Q: What does hybrid DFT (HSE06) give for Hg2MgS3 (space group No. 9)?
A: The calculated direct band gap is 1.639 eV.

Q: What does r2SCANh give for AgBaFTe (space group No. 129)?
A: The calculated direct band gap is 2.764 eV.

Task: estimate the r2SCAN+D3(BJ) result for C10H8BrN3O2 (space group No. 11) (-2% biaxial strain in the (001) plane).
Answer: calculated direct band gap 2.502 eV

Q: What does HSE06+D3 give for CH4N2S (space group Pmc21) (at 2 GPa)?
A: The calculated direct band gap is 4.420 eV.

Q: What does hybrid DFT (HSE06) give for NaNbO6W (space group No. 113) (+1% biaxial strain in the (001) plane, other dimensions held)?
A: The calculated direct band gap is 3.896 eV, the strain energy E_s is 2.305 meV atom⁻¹ and the average in-plane stress (σ_xx + σ_yy)/2 (tensile > 0) is 3.331 GPa.

Task: estimate the DFT (r2SCAN) result for AgF6KPt (space group No. 149) (+2% biaxial strain in the (0001) plane).
Answer: calculated direct band gap 2.495 eV

Q: What does hybrid DFT (HSE06) give for AsIn6Sb5 (space group No. 25) (on the lattice of Ga6AsSb5)?
A: The calculated direct band gap is 1.089 eV.

Task: estimate the DD-RSH-CAM result for Br2Li5N (space group No. 71).
Answer: calculated direct band gap 4.548 eV